When in-plane migration of the substitutional Zn plus Ni-site vacancy pair along the Σ3 (111)[1-10] symmetric tilt boundary of NiAl with the CsCl structure is calculated with RPBE (remark: not checked against measurements), the E$_{seg}$ relative to the same defect in bulk NiAl (negative = bound) is -0.65 eV.